crystal & symmetry & system & method & remark & result \\
\hline
Ni4Ge3Si & P2_1/m & (011) surface, ISPIN = 1 & DFT-r2SCAN & - & surface formation energy 1.58 J m⁻² \\
Ta3Ga2Si4 & Fddd & (031) surface & DFT-r2SCAN & - & vacuum work function 4.33 eV \\
SO3 & I-42d & (210) surface & DFT-r2SCAN & - & surface formation energy 0.02 J m⁻² \\
K2MgSbI & P4/nmm & - & DFT-r2SCAN & - & ρ 3.15 g/cm³; ΔE vs. competing phases 22 meV atom⁻¹; E_coh 2.55 eV atom⁻¹ \\
LiNiAl2 & P4/mmm & - & DFT-r2SCAN & - & total magnetic moment per atom 0.00 μB/atom \\
CsGaSe2 & C2/c & - & DFT-HSE06 & - & calculated bandgap energy 3.51 eV \\
YHf2 & P6/mmm & (10-11) surface & DFT-r2SCAN & on (10−11), next to Hf & CH4 dissociation barrier starting from the gas-phase molecule at the r2SCAN level 0.28 eV; activation barrier Ea for CH4(ads) dissociation calculated with the r2SCAN functional 0.46 eV; r2SCAN transition-state energy for CH4 dissociation 0.28 eV \\
aragonite-type lanthanum orthoborate & - & - & DFT-HSE06 & without LO-TO splitting & highest-frequency Γ mode without LO–TO splitting 1407 cm^-1 \\
Mg2Sc7InTiTe14Se2 & R3m & interstitial Cu & r2SCAN+rVV10 & in a cell of 27 atoms & excess volume of the cell with one added Cu atom over the pristine cell -5.4 Å3 \\
K7LaIrTa7O24 & P1 & - & DFT-r2SCAN & - & mean atomic volume 12.7 Å3/atom \\
YbAgSn & P-6m2 & - & DFT-r2SCAN & - & total magnetic moment per atom 0.00 μB/atom \\
Nb29Se6S4 & C2/m & - & DFT-r2SCAN & - & total magnetic moment per atom 0.00 μB/atom \\
PbSn2Te4 & R3m & - & r2SCAN+rVV10 & - & total magnetic moment per atom 0.00 μB/atom \\
B4As3P & I-42m & (116) surface & DFT-r2SCAN & may be polar & surface formation energy 1.72 J m⁻² \\
Ba7Ga6C36 & P-62m & - & r2SCAN+rVV10 & - & ρ 4.06 g/cm³; ΔE vs. competing phases 19 meV atom⁻¹; E_coh 6.55 eV atom⁻¹; electronic DOS g(EF) 0.26 per eV per atom \\
MgMo3F20 & C2/m & - & r2SCAN+U+rVV10 & - & bulk modulus B0 15 GPa \\
Co5Rh6Ge & P-3m1 & - & DFT-r2SCAN & - & bulk modulus B0 204 GPa \\
PdAu2 & P-3m1 & - & DFT-r2SCAN & - & formation enthalpy -0.06 eV atom⁻¹ \\
LiNbIrAl & F-43m & interstitial H & the study of a defect (r2SCAN+rVV10, against HSE06's band edges) & - & defect formation energy E_f (EF at midgap, most favorable chemical potentials) 1.37 eV \\
Zr5Pd5Cu2Au8 & P2/c & - & DFT-r2SCAN & - & mean atomic volume 17.0 Å3/atom \\
LaCeTiO5 & P2_1/m & - & DFT-r2SCAN & - & ρ 5.56 g/cm³; ΔE vs. competing phases 24 meV atom⁻¹; E_coh 6.99 eV atom⁻¹ \\
LaNi4Ru & P-62m & - & DFT-r2SCAN & - & formation enthalpy -0.15 eV atom⁻¹ \\
TaPt2S4 & C2/m & - & r2SCAN+rVV10 & the magnetic order is undecided & maximum local moment m_max 0.98 μB; μ0M 0.08 T; abs((N_↑ − N_↓)/(N_↑ + N_↓)) at EF 100 %; magnetic energy difference ΔE = E_other − EFM (lowest-energy other order) 1 meV per magnetic atom \\
Cs3ICl2 & P4/mmm & - & r2SCAN+rVV10 & - & total magnetic moment per atom 0.00 μB/atom \\